First-principles data

RhY3 (No. 62) was studied in r²SCAN+D4, where its largest atomic moment equals 0.05 μB, its magnetisation equals 0.06 T, its size of the spin polarisation at Fermi level equals 6 % and its lead of parallel spins over the best other order equals 7 meV per magnetic atom. Within DFT (r2SCAN), ZrHfY2Sb2 (No. 115) (remark: the magnetic order is undecided) is found to have a largest atomic moment of 0.11 μB, a magnetisation of 0.06 T, a size of the spin polarisation at Fermi level of 20 % and a lead of parallel spins over the best other order of 1.5 meV per magnetic atom. MnNiTl2O6 (No. 148) was studied in r²SCAN+U, where its largest atomic moment equals 2.76 μB, its magnetisation equals 0.53 T and its lead of parallel spins over the best other order equals 19 meV per magnetic atom. Within DFT-PBE, Fe3Co4H (I4/mmm) is found to have a largest atomic moment of 2.72 μB, a magnetisation of 2.06 T, a size of the spin polarisation at Fermi level of 59 % and a lead of parallel spins over the best other order of 78 meV per magnetic atom.